DFT results

amorphous InGaZnO4, O atom (bonded to 1 In and 2 Ga; 3.20 Å from the defect) at an O vacancy (charge 0; the missing O was bonded to 1 In and 3 Zn; nearest metals Zn at 1.6 Å, Zn at 1.8 Å, In at 1.9 Å, Zn at 2.5 Å and Ga at 3.3 Å)
functional: DFT (r2SCAN)
remark: not checked against measurements; a learned potential made the glass; with the core hole its sign may differ
initial-state chemical shift of the O 1s binding energy from its mean in the defect-free film: -0.28 eV
change in the atom's initial-state O 1s binding energy on introducing the defect: -0.04 eV